First-principles data

crystal, symmetry, case, method, remark, result
CaMgAgGa, F4̄3m, "(110) surface, 4.9 Å slab", vdW-DF3-opt2, -, mean density of states in a window of roughly ±0.2 eV centred on EF 0.529 states/eV per atom
Mg₃WO₆, R3̄, "tantalum on the tungsten site (site 1 of 2), 1 out of 4", r²SCAN+D3(BJ)-ATM, -, substitutional energy 0.13 eV
BaSr₂Al₂SnO₉, P3̄m1, -, LAK, doubtful: it includes the strain energy of another functional's geometry, alloy formation enthalpy from the P3̄m1 parent compounds Sr₃Al₂SnO₉ and Ba₃Al₂SnO₉ 9.807 meV/atom
Hf₂Zn₂Ga, Cmmm, -, GGA-PBEsol, -, min. optical phonon freq. at Γ (imag. as negative) 73.16 cm⁻¹
ordered HgSe₀.₂₅Te₀.₇₅, P4̄m2, "antimony on the selenium site, 1 out of 4", GGA-PBEsol, doubtful, cell spin magnetic moment 0.229 Bohr magnetons; largest local spin magnetic moment μ_spin 0.022 Bohr magnetons
Na₂BaSiSe₄, I4̄2m, -, GGA-PBEsol, -, min. optical phonon freq. at Γ (imag. as negative) 56.33 cm⁻¹
Sc₄ZnC₂Bi, P6̄m2, "(112̄0) surface, 6.7 Å slab", r²SCAN+rVV10, -, mean density of states in a window of roughly ±0.2 eV centred on EF 0.335 states/eV per atom
NpOSe, P4/nmm, "chlorine on the selenium site, 1 out of 8", r²SCAN, -, cell spin magnetic moment 25 Bohr magnetons; largest local spin magnetic moment μ_spin 2.929 Bohr magnetons